Simulation summary

compound	space group	system	theory	remark	result
amorphous InGaZnO4 of low density (5.53 g/cm³)	-	O atom (bonded to 2 In and 1 Ga; 3.38 Å from the defect) at an O vacancy holding one H (charge +1; as H on metal; the missing O was bonded to 3 In and 1 Zn; nearest metals In at 1.8 Å, In at 2.5 Å, In at 2.8 Å, In at 2.9 Å and Zn at 3.0 Å)	r²SCAN	such values missed their lab check; a learned potential made the glass	C_Q(¹⁷O) 5.69 MHz; electric field gradient asymmetry parameter 0.23
amorphous SiO2 with 4.1 OH/nm²	-	reaction O-H* + Mo(C6H6)2 → O-Mo(C6H6)(C6H6·H)* at a full inhibitor layer of (dimethylamino)trimethylsilane (bound by SiMe3(NMe2) + H* → SiC3H9* + C2H7N; 2.8 per nm²), surface cell area 1.45 nm², p = 10 Pa	transition-state theory on rev-vdW-DF2//r²SCAN+rVV10	not checked against measurements; a spectator ligand has slipped on or left its metal; one patch of a glass that a learned potential made; the slab has a lower form; with estimated vibrations	activation energy of the reaction from the adsorbed state, from the local Arrhenius slope at 250 °C 3.35 eV; log10 of the forward rate constant from the adsorbed state (s⁻¹) at 250 °C -20.2; log10(k_−1/s⁻¹) for the reverse step at 250 °C 3.6
monoclinic ZrO2	P21/c	vacancy–H complex (V_O–H_i), charge -1, on the O site with 4 Zr at 2.15 to 2.27 Å, atom: Zr with 1 H at 1.99 Å and 6 O at 2.09 to 2.29 Å, 2.0 Å from the defect	r²SCAN ΔSCF	such values missed their lab check, which had only other elements	binding-energy shift of the Zr 3d photoemission peak from its position in the defect-free material -1.54 eV; Zr 3d initial-state CLS vs. defect-free bulk -0.77 eV; final-state contribution to the Zr 3d core-level shift relative to the perfect crystal -0.77 eV
carbon–mercury neutral-atom pair in isolation	-	lowest-energy state found, with respect to the isolated atoms	scalar-relativistic PBE0	not checked against measurements	V(r = 1.1 Å) 33.78 eV; V(r = 1.2 Å) 20.85 eV; V(r = 1.3 Å) 12.62 eV; V(r = 1.4 Å) 7.370 eV; V(r = 1.5 Å) 4.038 eV; V(r = 1.6 Å) 1.948 eV